* single Ge atom adsorbed on a suspended h-BN monolayer: r2SCAN+rVV10 (remark: such values missed their lab check) (+/2+) level relative to the valence band maximum -1.82 eV, vacuum-referenced (+2/+1) charge transition level -7.86 eV, (0/+) level relative to the valence band maximum 0.67 eV, vacuum-referenced (+1/0) charge transition level -5.37 eV, acceptor ionization energy (-/0) 4.40 eV, vacuum-referenced (0/-1) charge transition level -1.64 eV